Computed values

[HISS] self-trapped holes (a peroxide at charge +2) in amorphous In-Ga-Zn oxide (In:Ga:Zn = 2:3:1), on atoms within a few Å of an O site at the top of the valence band, originally bonded to Zn at 1.90 Å, Zn at 1.92 Å, In at 2.07 Å, Fermi level at the conduction band minimum, against the perfect film (remark: a learned potential made the glass; not checked against measurements, and a related check on crystals missed; a single hole may be bound too weakly; one site in one model): formation energy (charge +1) = 2.45 eV
[HSE06] hydrogen interstitial defect in a-In-Zn-O, In/Zn = 1/3, mean across 8 OH sites, each with 1 In and 2 Zn next to its O, Fermi level at the bottom of the conduction band, with respect to ½H₂ (remark: a learned potential made the glass; not checked against measurements): formation energy (charge +1) = -0.79 eV
[RPBE//rev-vdW-DF2] COOH(ads) on F-precovered Mo(110) with an F areal density of 10.7 × 10^14 cm⁻², supercell area of 1.12 nm² (remark: the same calculation in rev-vdW-DF2 missed its lab check on clean surfaces; the layer rearranges into a higher form than its reference, and a lower one may exist; the layer has a lower arrangement that the search missed): formation energy (against H2O(g), CH4(g) and H2(g)) = 1.51 eV, change in adsorption energy from the clean surface (positive if weaker) = -0.03 eV
[rev-vdW-DF2] RhCl2 adsorbed on Rh(111) (remark: this method missed its lab check): formation energy (against Rh(s), HCl(g) and H2(g)) = -1.26 eV
[r²SCAN] N_O in amorphous In-Ga-Zn-O (In:Ga:Zn = 4:2:3), parent site O, CN = 4: Zn 2.08 Å, In 2.11 Å, In 2.18 Å, In 2.21 Å, Fermi level: CBM, references: ½N₂, ½O₂ (remark: a learned potential made the glass; not checked against measurements, and a related check on crystals missed; a single hole may be bound too weakly; one site in one model): formation energy (charge 0) = 4.85 eV
[RPBE//rev-vdW-DF2] RuCl adsorbed on Ru/Si-terminated CsCl-type RuSi(110) (remark: the same calculation in rev-vdW-DF2 missed its lab check): formation energy (against Ru(s), HCl(g) and H2(g)) = 0.36 eV
[optB88-vdW//rev-vdW-DF2] Zn(acac) adsorbed on Ru(0001), acac: acetylacetonate (remark: the same calculation in rev-vdW-DF2 missed its lab check): formation energy (against Zn(s), CH4(g), H2O(g) and H2(g)) = 3.33 eV
[HSE06] F on O's site in amorphous In-Ga-Zn oxide (In:Ga:Zn = 3:1:2), at an O site originally bonded to In at 2.07 Å, In at 2.13 Å, In at 2.15 Å, Fermi level at the conduction band minimum, against ½F2 and ½O2 (remark: a learned potential made the glass; not checked against measurements; one site in one model; the ion has left its site, so it's more like an interstitial near a neutral vacancy): formation energy (charge -1) = 0.18 eV
[DD-PBE0] N on O's site in amorphous In-Zn oxide (In:Zn = 1:5), at an O site originally bonded to Zn at 1.90 Å, Zn at 1.91 Å, Zn at 1.92 Å, In at 2.30 Å, Fermi level at the conduction band minimum, against ½N2 and ½O2 (remark: a learned potential made the glass; not checked against measurements, and a related check on crystals missed; a single hole may be bound too weakly; one site in one model; may include the glass's own relaxation): formation energy (charge 0) = 4.89 eV
[RPBE//rev-vdW-DF2] CH₃NC(CH₃)O* on Ir(111) (remark: the same calculation in rev-vdW-DF2 missed its lab check): formation energy (against CH4(g), NH3(g), H2O(g) and H2(g)) = 3.62 eV
[r2SCAN+rVV10//rev-vdW-DF2] N(CH₃)₂/MoSi₂(112) adsorption system (tetragonal phase, Si-terminated, 14.5 Si/nm² preadsorbed), supercell area of 1.24 nm² (remark: the same calculation in rev-vdW-DF2 missed its lab check on clean surfaces; the layer is metastable): formation energy (against CH4(g), NH3(g) and H2(g)) = 0.79 eV, change in adsorption energy from the clean surface (positive if weaker) = 0.01 eV
[HSE06 (relaxed in HSE06)] a-In-Ga-Zn-O (In:Ga:Zn = 4:1:1) containing an F_i defect, fluoride site at q = -1, bond lengths F–In 2.18 and 2.20 Å, F–Zn 2.23 Å, E_F at the CBM, relative to ½F₂ (remark: a learned potential made the glass; not checked against measurements; one site in one model): formation energy (charge -1) = -3.11 eV
[r²SCAN] F on O's site in amorphous InGaZnO4 (cooled at 3 K/ps), at an O site originally bonded to Zn at 1.97 Å, In at 2.10 Å, In at 2.27 Å, In at 2.45 Å, Fermi level at the conduction band minimum, against ½F2 and ½O2 (remark: a learned potential made the glass; not checked against measurements; one site in one model; includes a lasting rearrangement of the glass): formation energy (charge -1) = -0.26 eV
[r2SCAN+rVV10//rev-vdW-DF2] atomic C adsorbed on Si-terminated C49-TiSi2(021) (axes a < c < b) (remark: the same calculation in rev-vdW-DF2 missed its lab check): formation energy (against CH4(g) and H2(g)) = 1.38 eV
[rev-vdW-DF2] Al(acac)Cl adsorbed on Al/Sc-terminated Al3Sc(111), acac: acetylacetonate (remark: this method missed its lab check; some starts fell apart, so it may be short-lived): formation energy (against Al(s), CH4(g), H2O(g), HCl(g) and H2(g)) = 1.16 eV
[HISS] a-In-Ga-Zn-O (In:Ga:Zn = 2:2:1) containing an Cl_i defect, three-coordinate chloride site when q = -1, r(Ga–Cl) = 2.48 Å, r(In–Cl) = 2.61 and 2.95 Å, E_C − E_F = 0, ½Cl₂ reference state (remark: a learned potential made the glass; not checked against measurements; one site in one model): formation energy (charge -1) = -0.87 eV
[optB88-vdW//rev-vdW-DF2] adsorbed SiI₃ on CoSi(100) (mixed Co/Si termination, O precoverage 7.7 nm⁻²), supercell area of 1.17 nm² (remark: the same calculation in rev-vdW-DF2 missed its lab check on clean surfaces; the surface itself rearranges; the layer rearranges into a lower form than its reference; the layer has a lower arrangement that the search missed): formation energy (against HI(g), SiH4(g) and H2(g)) = -4.10 eV
[rev-vdW-DF2] SiH2OC(CH3)(CHC(CH3)(O)) adsorbed on Ni/Si-terminated NiSi(010) (axes b < a < c) (remark: this method missed its lab check; some starts fell apart, so it may be short-lived): formation energy (against CH4(g), H2O(g), SiH4(g) and H2(g)) = 1.84 eV
[rev-vdW-DF2] Al(Me-amd)(CH3) adsorbed on Co(0001), Me-amd: N,N'-dimethylacetamidinate (remark: this method missed its lab check): formation energy (against Al(s), CH4(g), NH3(g) and H2(g)) = 2.32 eV
[DD-PBE0] substitutional F on the O site in amorphous In-Ga-O (In:Ga = 1:2), replacing O that was bonded to Ga at 1.88, 1.94, 2.03 and 2.07 Å, Fermi energy at the conduction band edge, with respect to ½F₂ and ½O₂ (remark: a learned potential made the glass; not checked against measurements; one site in one model; includes a lasting rearrangement of the glass): formation energy (charge -1) = 0.39 eV
[DD-PBE0] substitutional Cl on the O site in amorphous Ga-Zn-O (Ga:Zn = 5:1), site: O, original coordination: 3 Ga (1.84, 1.92, 1.96 Å), Fermi level: CBM, reference states: ½Cl₂ and ½O₂ (remark: a learned potential made the glass; not checked against measurements; one site in one model): formation energy (charge +1) = 3.57 eV, formation energy (charge -1) = 3.35 eV
[rev-vdW-DF2] TaCl adsorbed on the (110) facet of Al₃Ta with Al as the terminating layer (remark: this method missed its lab check): formation energy (against Ta(s), HCl(g) and H2(g)) = -0.19 eV
[HSE06] substitutional N on the O site in amorphous Ga-Zn-O (Ga:Zn = 1:5), replacing O that was bonded to Zn at 1.90, 1.95, 1.99 and 2.06 Å, Fermi energy at the conduction band edge, with respect to ½N₂ and ½O₂ (remark: a learned potential made the glass; not checked against measurements, and a related check on crystals missed; a single hole may be bound too weakly; one site in one model): formation energy (charge 0) = 4.59 eV
[DD-PBE0] interstitial molecular O₂ in amorphous In-Ga-Zn-O with In:Ga:Zn of 1:1:2, at a site beside a void where it rests at charge 0 as a triplet O2 molecule, with O bonded to no metal, and O bonded to Zn at 2.36 Å, Zn at 2.44 Å, Fermi level at the conduction band minimum, against O2 gas (remark: a learned potential made the glass; not checked against measurements, and a related check on crystals missed; without dispersion; one site in one model): formation energy (charge 0) = 1.79 eV, formation energy (charge -1) = 0.71 eV, formation energy (charge -2) = -0.46 eV
[HISS] H interstitial near the interfaces of HfO₂ on SiO₂ on Si(110), 2.7 Å into the amorphous SiO2 from interface 4, the lower (110) face of Si against SiO2, bonded to 1 O at charge +1, bonded to 1 H at charge -1, Fermi level at the VBM of Si, against H2 molecules (remark: one site in one model; the defect moves or rebonds away from this site; not checked against measurements): formation energy (charge 0) = 1.21 eV, formation energy (charge -1) = 2.38 eV
[HSE06] polar-face SiO₂/4H-SiC structure with one C atom near the interface replaced by Si, 0.4 Å into the 4H-SiC from interface 2, the C face, (000-1), of 4H-SiC against SiO2, at a site bonded to 4 Si, Fermi level at the VBM of 4H-SiC, against Si and graphite (remark: one site in one model; includes a wider rearrangement of the stack; not checked against measurements): formation energy (charge +2) = 4.07 eV
[r2SCAN+rVV10//rev-vdW-DF2] SiHN(C(CH₃)(NCH(CH₃)₂))(CH(CH₃)₂) adsorbate on the (111) face of copper (remark: the same calculation in rev-vdW-DF2 missed its lab check): formation energy (against CH4(g), NH3(g), SiH4(g) and H2(g)) = 6.12 eV
[rev-vdW-DF2] TiBr₂ on N/Ti-terminated TiN(100) (remark: this method missed its lab check): formation energy (against Ti(s), HBr(g) and H2(g)) = -3.82 eV
[rev-vdW-DF2] SiN(C(CH₃)(NCH(CH₃)₂))(CH(CH₃)₂)* on Co/Si-terminated CoSi₂(110) (remark: this method missed its lab check): formation energy (against CH4(g), NH3(g), SiH4(g) and H2(g)) = 4.51 eV
[r2SCAN+rVV10//rev-vdW-DF2] CH₃CH(CH₃)NC(CH₃)N on Al/Co-terminated CoAl(110) (remark: the same calculation in rev-vdW-DF2 missed its lab check; the slab's lower magnetic state isn't used): formation energy (against CH4(g), NH3(g) and H2(g)) = 3.78 eV
[r²SCAN] a-In-Ga-Zn-O (In:Ga:Zn = 1:2:1) containing an O_i defect, at a site where it rests at charge 0 as a peroxide ion, with O bonded to Ga at 1.91 Å, Ga at 2.11 Å, and O bonded to Ga at 1.95 Å, Zn at 2.03 Å, Fermi level at the conduction band minimum, against ½O2 (remark: a learned potential made the glass; not checked against measurements, and a related check on crystals missed; one site in one model): formation energy (charge 0) = 0.62 eV
[optB88-vdW//rev-vdW-DF2] SiF adsorbed on the (101̄2) facet of TaSi₂ with Si as the terminating layer (remark: the same calculation in rev-vdW-DF2 missed its lab check): formation energy (against HF(g), SiH4(g) and H2(g)) = -1.67 eV